Computed values

Crystal, Symmetry, Functional, Result
BaTa2P2, "I4/mmm, #139", DFT-LDA, V/N 20.9 Å³/atom
YRu6P4, "P-6m2, #187", PET-OMAD-S (machine-learned potential), Hill shear modulus 101.4 GPa; aggregate Young's modulus Y (VRH) 266.1 GPa; elastic tensor component C11 397.6 GPa; elastic tensor component C12 146.8 GPa; elastic tensor component C13 178.9 GPa; elastic tensor component C33 321.8 GPa
SrCdSn, "P6_3mc, #186", WC, lowest Γ-point phonon frequency excluding acoustic modes (imaginary reported as negative) 72.28 1/cm
Sc4SnO8, "C2/m, #12", HSE, calculated band gap 5.50 eV